First-principles data

Calculations on a Ga atom (bonded to 4 O; 3.57 Å from the defect) at interstitial H (charge -1; as H on metal; nearest metals Zn at 1.7 Å, Zn at 2.0 Å, In at 2.4 Å, In at 2.8 Å and Ga at 3.6 Å) in amorphous oxide with a metal composition of In:Ga:Zn = 2:3:1 with HSE06 on r2SCAN geometries (remark: such values missed their lab check; a learned potential made the glass; usually not the lowest form at this charge; includes a lasting rearrangement of the glass; the sign means little, as η is near 1) yield a quadrupole coupling C_Q of ⁷¹Ga of -13.4 MHz.

With r²SCAN, we obtain for a Ga atom (bonded to 4 O; 3.29 Å from the defect) (the higher in coupling of 2 such) at interstitial H (charge -1; as H on metal; nearest metals Ga at 1.6 Å, Ga at 1.8 Å, Ga at 3.3 Å, Ga at 3.3 Å and Ga at 3.4 Å) in amorphous Ga2O3 (remark: such values missed their lab check; a learned potential made the glass; usually not the lowest form at this charge; the sign means little, as η is near 1) a quadrupole coupling C_Q of ⁷¹Ga of 26.8 MHz and a field-gradient asymmetry η of 0.96.

Calculations on a Ga atom (bonded to 4 O; to 5 O without the defect; 3.19 Å from the defect) at interstitial H (charge -1; as a hydroxyl; nearest metals In at 2.4 Å, In at 2.5 Å, In at 2.7 Å, In at 2.9 Å and Ga at 3.2 Å) in amorphous oxide with a metal composition of In:Ga:Zn = 10:1:1 with HSE06 on r2SCAN geometries (remark: such values missed their lab check; a learned potential made the glass; it may ionize in a larger cell; metals trap two of the electrons, and in HSE06 such forms are almost never as stable as charge +1; includes a lasting rearrangement of the glass) yield a quadrupole coupling C_Q of ⁷¹Ga of 30.1 MHz.

With HSE06 on r2SCAN geometries, we obtain for a Ga atom (bonded to 5 O; 2.87 Å from the defect) at interstitial H (charge -1; as a hydroxyl; nearest metals Ga at 2.4 Å, In at 2.6 Å, Ga at 2.7 Å, Ga at 2.9 Å and Ga at 2.9 Å) in amorphous ternary oxide containing indium and gallium in a mole ratio of 1 to 5 (remark: such values missed their lab check; a learned potential made the glass; metals trap two of the electrons, and in HSE06 such forms are almost never as stable as charge +1) a quadrupole coupling C_Q of ⁷¹Ga of 13.9 MHz.

With r2SCAN with semicore states, we obtain for a Ga atom (bonded to 4 O at 1.82 to 1.87 Å) (the higher in coupling of 2 such) in amorphous ternary oxide containing gallium and zinc in a mole ratio of 5 to 1 (defect-free, quenched sample 8) (remark: such values missed their lab check; a learned potential made the glass) a quadrupole coupling C_Q of ⁷¹Ga of 12.1 MHz.

With HSE06 on r2SCAN geometries, we obtain for a Ga atom (bonded to 4 O; 3.47 Å from the defect) at an O vacancy holding one H (charge +1; as H on metal; the missing O was bonded to 2 Ga and 1 Zn; nearest metals Ga at 1.7 Å, Zn at 2.1 Å, Ga at 2.4 Å, Zn at 3.5 Å and Zn at 3.6 Å) in amorphous In-Ga-Zn oxide (In:Ga:Zn = 1:1:2) (remark: such values missed their lab check; a learned potential made the glass) a quadrupole coupling C_Q of ⁷¹Ga of 13.1 MHz.

With LAK on r2SCAN geometries, we obtain for a Ga atom (with a share of the trapped electrons; neighbours O at 1.94, 2.04 and 2.04 Å; H at 1.73 Å; nearest metal In at 2.66 Å; 1.53 Å from the defect) at an O vacancy holding one H (charge -1; as H on metal; the missing O was bonded to 1 In, 1 Ga and 1 Zn; nearest metals Ga at 1.5 Å, In at 1.9 Å, Zn at 2.4 Å, Ga at 3.4 Å and Ga at 3.6 Å) in amorphous In-Ga-Zn oxide (In:Ga:Zn = 2:1:1) (remark: such values missed their lab check; a learned potential made the glass; it may ionize in a larger cell; metals trap two of the electrons, and in HSE06 such forms are almost never as stable as charge +1) a quadrupole coupling C_Q of ⁷¹Ga of 16.0 MHz and a field-gradient asymmetry η of 0.77.

With LAK on r2SCAN geometries, we obtain for a Ga atom (bonded to 4 O; 3.61 Å from the defect) at an O vacancy with one H 3.4 Å away (charge -1; as H on metal; the missing O was bonded to 3 In and 1 Ga; the metals nearest to the vacant site are In at 1.5 Å, In at 2.0 Å, Ga at 2.2 Å, In at 3.3 Å and Ga at 3.6 Å) in amorphous ternary oxide containing indium and gallium in a mole ratio of 1 to 1 (remark: such values missed their lab check; a learned potential made the glass; metals trap two of the electrons, and in HSE06 such forms are almost never as stable as charge +1; the sign means little, as η is near 1) a quadrupole coupling C_Q of ⁷¹Ga of 14.4 MHz.

Calculations on a Ga atom (bonded to 4 O; 3.24 Å from the defect) at an O vacancy holding two H (charge 0; as two H on metals; the missing O was bonded to 2 Ga and 1 Zn; nearest metals Ga at 1.8 Å, Ga at 2.1 Å, Zn at 2.1 Å, Ga at 3.5 Å and Zn at 3.7 Å) in amorphous ternary oxide containing gallium and zinc in a mole ratio of 1 to 1 with HSE06 on r2SCAN geometries (remark: such values missed their lab check; a learned potential made the glass) yield a quadrupole coupling C_Q of ⁷¹Ga of -16.2 MHz.

Calculations on a Ga atom (bonded to 5 O; 3.64 Å from the defect) at interstitial H (charge +1; as a hydroxyl; nearest metals Ga at 2.4 Å, Zn at 2.5 Å, In at 2.9 Å, Zn at 3.0 Å and Ga at 3.3 Å) in a-InGaZnO4 cooled at a rate of 3 × 10¹² K/s with LAK on r2SCAN geometries (remark: such values missed their lab check; a learned potential made the glass; the sign means little, as η is near 1) yield a quadrupole coupling C_Q of ⁷¹Ga of -17.0 MHz.

Calculations on a Ga atom (bonded to 5 O; 3.31 Å from the defect) at an O vacancy holding one H (charge -1; as H on metal; the missing O was bonded to 2 Ga and 1 Zn; nearest metals Ga at 1.4 Å, Zn at 1.8 Å, Ga at 2.2 Å, Ga at 3.1 Å and Ga at 3.2 Å) in amorphous ternary oxide containing gallium and zinc in a mole ratio of 2 to 1 with LAK on r2SCAN geometries (remark: such values missed their lab check; a learned potential made the glass; metals trap two of the electrons) yield a quadrupole coupling C_Q of ⁷¹Ga of -16.1 MHz.

Calculations on a Ga atom (with a share of the trapped electrons; neighbours O at 1.89, 1.91 and 1.99 Å; nearest metal Zn at 2.37 Å; 4.7 Å from the defect) at interstitial H (charge -1; as a hydroxyl; nearest metals Zn at 2.4 Å, Zn at 2.5 Å, Zn at 2.6 Å, Zn at 2.6 Å and Ga at 3.2 Å) in amorphous Ga-Zn oxide (Ga:Zn = 1:2) with r²SCAN (remark: such values missed their lab check; a learned potential made the glass; metals trap two of the electrons, and in HSE06 such forms are almost never as stable as charge +1; includes a lasting rearrangement of the glass) yield a quadrupole coupling C_Q of ⁷¹Ga of 24.1 MHz and a field-gradient asymmetry η of 0.61.